DFT results

Task: estimate the r2SCAN+rVV10 result for Pb2AsAt (R-3m).
Answer: plasma frequency 0.84 eV, RMS Fermi velocity 4.61 ×10⁵ m/s, λ × ρ0 350 ×10⁻¹⁶ Ω m², minimum plasma energy ħω_p 0.71 eV, ωp,max 0.90 eV and product of resistivity and electron mean free path along the most favourable axis 323 ×10⁻¹⁶ Ω m²

Q: What does r²SCAN give for MgVNi6 (P4/mmm)?
A: The plasma frequency is 2.54 eV, the RMS Fermi velocity is 2.13 ×10⁵ m/s, the λ × ρ0 is 20.8 ×10⁻¹⁶ Ω m², the minimum plasma energy ħω_p is 1.93 eV, the ωp,max is 2.79 eV and the product of resistivity and electron mean free path along the most favourable axis is 18.8 ×10⁻¹⁶ Ω m².

Task: estimate the r²SCAN result for Au6Ga2Al (C2/m).
Answer: plasma frequency 6.68 eV, RMS Fermi velocity 9.75 ×10⁵ m/s, λ × ρ0 11.2 ×10⁻¹⁶ Ω m², minimum plasma energy ħω_p 6.15 eV, ωp,max 7.29 eV and product of resistivity and electron mean free path along the most favourable axis 9.59 ×10⁻¹⁶ Ω m²

Task: estimate the r²SCAN result for LaZn2 (Imma).
Answer: plasma frequency 3.69 eV, RMS Fermi velocity 3.58 ×10⁵ m/s, λ × ρ0 14.2 ×10⁻¹⁶ Ω m², minimum plasma energy ħω_p 3.64 eV, ωp,max 3.74 eV and product of resistivity and electron mean free path along the most favourable axis 13.3 ×10⁻¹⁶ Ω m²

Q: What does r²SCAN give for Mg2Rh12B7 (P-6)?
A: The plasma frequency is 2.20 eV, the RMS Fermi velocity is 2.32 ×10⁵ m/s, the λ × ρ0 is 26.7 ×10⁻¹⁶ Ω m², the minimum plasma energy ħω_p is 2.10 eV, the ωp,max is 2.40 eV and the product of resistivity and electron mean free path along the most favourable axis is 23.8 ×10⁻¹⁶ Ω m².

Task: estimate the r²SCAN result for Ag5Ga2Al2 (C2/m).
Answer: plasma frequency 6.23 eV, RMS Fermi velocity 9.48 ×10⁵ m/s, λ × ρ0 12.9 ×10⁻¹⁶ Ω m², minimum plasma energy ħω_p 5.60 eV, ωp,max 6.82 eV and product of resistivity and electron mean free path along the most favourable axis 11.5 ×10⁻¹⁶ Ω m²

Q: What does r²SCAN give for Ta2GeC (R3m)?
A: The plasma frequency is 4.63 eV, the RMS Fermi velocity is 7.16 ×10⁵ m/s, the λ × ρ0 is 17.1 ×10⁻¹⁶ Ω m², the minimum plasma energy ħω_p is 4.35 eV, the ωp,max is 5.13 eV and the product of resistivity and electron mean free path along the most favourable axis is 14.2 ×10⁻¹⁶ Ω m².

Q: What does r²SCAN give for Ti3VZn4 (Pmmm)?
A: The plasma frequency is 3.01 eV, the RMS Fermi velocity is 3.34 ×10⁵ m/s, the λ × ρ0 is 19.0 ×10⁻¹⁶ Ω m², the minimum plasma energy ħω_p is 2.40 eV, the ωp,max is 3.89 eV and the product of resistivity and electron mean free path along the most favourable axis is 11.0 ×10⁻¹⁶ Ω m².

Q: What does r²SCAN give for Nb2Ru3Al (Cmmm)?
A: The plasma frequency is 3.67 eV, the RMS Fermi velocity is 3.92 ×10⁵ m/s, the λ × ρ0 is 15.6 ×10⁻¹⁶ Ω m², the minimum plasma energy ħω_p is 1.87 eV, the ωp,max is 4.60 eV and the product of resistivity and electron mean free path along the most favourable axis is 10.4 ×10⁻¹⁶ Ω m².

Task: estimate the r²SCAN result for LaRh3P (I4mm).
Answer: plasma frequency 3.27 eV, RMS Fermi velocity 3.75 ×10⁵ m/s, λ × ρ0 18.0 ×10⁻¹⁶ Ω m², minimum plasma energy ħω_p 3.06 eV, ωp,max 3.66 eV and product of resistivity and electron mean free path along the most favourable axis 14.4 ×10⁻¹⁶ Ω m²

Task: estimate the r²SCAN result for Eu2O2Br (C2/m).
Answer: plasma frequency 0.40 eV, RMS Fermi velocity 0.28 ×10⁵ m/s, λ × ρ0 97.2 ×10⁻¹⁶ Ω m², minimum plasma energy ħω_p 0.23 eV, ωp,max 0.55 eV and product of resistivity and electron mean free path along the most favourable axis 57.0 ×10⁻¹⁶ Ω m²

Task: estimate the r2SCAN+rVV10 result for Ba4Pt (Cmce).
Answer: plasma frequency 1.47 eV, RMS Fermi velocity 2.86 ×10⁵ m/s, λ × ρ0 71.2 ×10⁻¹⁶ Ω m², minimum plasma energy ħω_p 1.16 eV, ωp,max 1.87 eV and product of resistivity and electron mean free path along the most favourable axis 49.0 ×10⁻¹⁶ Ω m²